First-principles data

compound; space group; case; theory; remark; result
(101)-oriented α-cristobalite SiO2 with a single-silanol surface concentration of 4.9 × 10¹⁴ cm⁻²; -; "O atom (in C4H13N2O3Si; bonded to H and O; accepting an H bond from O, donating an H bond to O) of the adsorbed product of the step O-SiH(NMe2)2* + O3 → O-Si(NMe2)2(OOOH)* (earlier: SiH(NMe2)3 binds at O-H and loses NMe2 as HNMe2), areal coverage of 0.61 per square nanometer"; r2SCAN ΔSCF on r2SCAN+rVV10 geometries; "not checked against measurements; the product may have lower forms"; O 1s initial-state shift vs O bound to O in gaseous O3 -0.56 eV
pre-reaction complex of the gas-phase oxidative addition RhCl(PF3) + CH3OH → RhH(CH3O)Cl(PF3); -; triplet state; ωB97X-D3(BJ); -; "O-H internuclear distance for the bond broken in going from reactants to products 0.97 angstrom; Mayer bond order (MBO) of the O–H bond cleaved during the reaction 0.93; Rh–O distance (bond formed in the reaction) 2.43 angstrom; bond order (Mayer) of the Rh–O bond formed on going from reactants to products 0.22; Rh–H distance (bond formed in the reaction) 2.60 angstrom; bond order (Mayer) of the Rh–H bond formed on going from reactants to products 0.00"
Aurivillius-phase strontium bismuth tantalate; Cmc21, orthorhombic; manganese-on-bismuth substitution; r²SCAN; -; "Mn–O nearest-neighbour bond length for charge 0 1.87 angstrom; distance of the Mn atom from the lattice site, charge 0 1.25 angstrom; Mn–O nearest-neighbour bond length for charge -1 2.06 angstrom; distance of the Mn atom from the lattice site, charge -1 0.33 angstrom"
InGaZnO4 (R3m) with P on 11.1% of the Ga sites (1.4×10²¹ cm⁻³); -; crystal with Ga and Zn in separate layers, periodic array of neutral dopants, at the undoped r2SCAN lattice, site symmetry m, no spin-orbit coupling; HSE06 on r2SCAN geometries; "this method missed its lab check; another form is close in energy, and other methods may prefer it"; "theoretical change in E_g on adding as many electrons to the undoped host in jellium -0.200 eV; increase in the absorption threshold energy on adding the same number of electrons to the undoped host in jellium 1.808 eV; electron optical effective mass (undoped host, same electron concentration, jellium background) 0.593 m_e; bare plasma energy of the jellium-doped host at the same electron density 2.52 eV"
4H-SiC; P63mc; S on C's site next to interstitial C, on the hexagonal site of C, net spin 0 μB at charge +2 and 1 μB at charge +1; HSE; "it has rearranged away from the named sites; the pair isn't bound at some charges; the carrier changes its orbital on the way; such barriers missed their lab check, and real ones can be far lower"; "classical hole trapping barrier from configuration-coordinate potential energy curves, defect charge +1 before capture 0.10 eV; Marcus barrier height for hole trapping at the defect with charge +1 0.08 eV"
TiSi (titanium monosilicide); Pnma, orthorhombic; phosphorus trapped by the silicon vacancy, P adjacent to 2 Si and 7 Ti, including the cost of creating the Si vacancy, relative to gas-phase P2 and pure silicon; PBEsol on rescaled r2SCAN geometries; not checked against measurements; "heat of solution without zero-point correction -1.65 eV; solution energy E_sol with r²SCAN ZPE -1.62 eV"
HfN (hafnium nitride); Fm-3m, cubic; interstitial magnesium (Mg_i) diffusion; PBEsol on r2SCAN geometries; not checked against measurements; "activation energy for migration in three dimensions 1.80 eV; highest saddle-point energy along the Mg diffusion path relative to bulk Mg 11.57 eV"
amorphous Ga-Zn-O with Ga:Zn = 1:1; -; "O atom (of a hydroxyl; neighbours Ga at 1.93 Å (which has 5 O), Zn at 2.04 Å (5 O); H at 0.984 Å; 0.98 Å from the defect) at interstitial H (charge -1; as a hydroxyl; nearest metals Zn at 2.6 Å, Ga at 2.6 Å, Zn at 2.7 Å, Zn at 2.8 Å and Ga at 2.9 Å)"; HSE06 on r2SCAN geometries; "such values missed their lab check; a learned potential made the glass; metals trap two of the electrons"; "electric quadrupole coupling constant C_Q of the O-17 nucleus -5.23 MHz; η (EFG) 0.80"
the reaction Rh(C2H4)* → Rh* + C2H4* on Rh(100); -; -; harmonic transition-state theory on r2SCAN+rVV10//rev-vdW-DF2; "the same calculation in rev-vdW-DF2 missed its lab check on barriers; an earlier saddle may be higher"; "lg(k_fwd/s⁻¹) at 200 °C 9.3; lg(k_fwd/s⁻¹) at 300 °C 9.8; lg(k_fwd/s⁻¹) at 400 °C 10.2; log10 of the site-normalized backward rate constant in s⁻¹ at unit coverages, 300 °C 10.5"
wurtzite ZnO; P63mc; Cu on Zn's site next to Mg on Zn's site, charge +1, spin 1, about C1 symmetry, nucleus: Cu with 4 O at 1.89 to 1.90 Å, part of the defect and with the most spin; r2SCAN on HSE06 geometries; not checked against measurements; e²Qq/h for ⁶³Cu -53.8 MHz
ZB indium phosphide; -; copper-on-indium substitution; r2SCAN+rVV10; this charge state isn't settled; Bader charge of the Cu atom in charge state 0 0.39 e
the reactant complex of the gas-phase oxidative addition Cu(acac) + CH3CH2I → Cu(C2H5)(acac)I; -; "singlet; acac: acetylacetonate"; r2SCAN-D4//ωB97X-D3(BJ); not checked against measurements; H − H(separated reactants) at 298 K -109.7 kJ mol⁻¹